DFT results

huntite-type YGa₃(BO₃)₄ (space group R32) | r2SCAN | powder SHG coefficient 1.42 pm/V | maximum second-order NLO coefficient d for co-polarized fundamental and SH waves 2.05 pm/V | Miller δ 0.113 pm/V
tetragonal MgZnSe₂ (space group P4̄m2) | r2SCAN | powder SHG coefficient 7.73 pm/V | maximum second-order NLO coefficient d for co-polarized fundamental and SH waves 10.6 pm/V | Miller δ 0.104 pm/V
In2S3 (space group I41md) | r2SCAN | powder SHG coefficient 3.64 pm/V | maximum second-order NLO coefficient d for co-polarized fundamental and SH waves 8.69 pm/V | Miller δ 0.089 pm/V
Ca4Bi6O13 (space group Amm2) | r2SCAN | powder SHG coefficient 2.89 pm/V | maximum second-order NLO coefficient d for co-polarized fundamental and SH waves 5.18 pm/V | Miller δ 0.046 pm/V
monoclinic Ag₂CdSiTe₃S (space group Cm) | r2SCAN | powder SHG coefficient 79.3 pm/V | maximum second-order NLO coefficient d for co-polarized fundamental and SH waves 140 pm/V | Miller δ 0.195 pm/V
SrNiO3 (space group P63mc) | r2SCAN | powder SHG coefficient 1.82 pm/V | maximum second-order NLO coefficient d for co-polarized fundamental and SH waves 2.17 pm/V | Miller δ 0.018 pm/V
rhombohedral BaMg₃(CO₃)₄ (space group R32) | r2SCAN | powder SHG coefficient 1.00 pm/V | maximum second-order NLO coefficient d for co-polarized fundamental and SH waves 1.45 pm/V | Miller δ 0.209 pm/V
half-Heusler LiAlSi | r2SCAN | powder SHG coefficient 53.9 pm/V | maximum second-order NLO coefficient d for co-polarized fundamental and SH waves 73.7 pm/V | refractive index 3.639 | Miller δ 0.029 pm/V
cubic Mg₃CdS₄ (space group P4̄3m) | r2SCAN | powder SHG coefficient 3.07 pm/V | maximum second-order NLO coefficient d for co-polarized fundamental and SH waves 4.19 pm/V | refractive index 2.033 | Miller δ 0.100 pm/V
tetragonal AgBi₂CuO₂Se₂ (space group P4̄m2) | r2SCAN | powder SHG coefficient 11.5 pm/V | maximum second-order NLO coefficient d for co-polarized fundamental and SH waves 15.7 pm/V | Miller δ 0.009 pm/V
orthorhombic YBO₂Te (space group Cmc2₁) | r2SCAN | powder SHG coefficient 1.29 pm/V | maximum second-order NLO coefficient d for co-polarized fundamental and SH waves 1.83 pm/V | Miller δ 0.027 pm/V
InAlSe3 (space group Cmc21) | r2SCAN | powder SHG coefficient 11.5 pm/V | maximum second-order NLO coefficient d for co-polarized fundamental and SH waves 16.4 pm/V | Miller δ 0.061 pm/V
monoclinic YHfF₇ (space group P2₁) | r2SCAN | powder SHG coefficient 0.03 pm/V | maximum second-order NLO coefficient d for co-polarized fundamental and SH waves 0.06 pm/V | Miller δ 0.020 pm/V
tetragonal InAlP₂ (space group I4̄2d) | r2SCAN | powder SHG coefficient 30.3 pm/V | maximum second-order NLO coefficient d for co-polarized fundamental and SH waves 41.5 pm/V | Miller δ 0.075 pm/V
hexagonal CdS (space group P6₃mc) | r2SCAN | powder SHG coefficient 8.21 pm/V | maximum second-order NLO coefficient d for co-polarized fundamental and SH waves 14.5 pm/V | Miller δ 0.094 pm/V
triclinic BaAu₂GeSeS₃ (space group P1) | r2SCAN | powder SHG coefficient 15.8 pm/V | maximum second-order NLO coefficient d for co-polarized fundamental and SH waves 24.8 pm/V | Miller δ 0.094 pm/V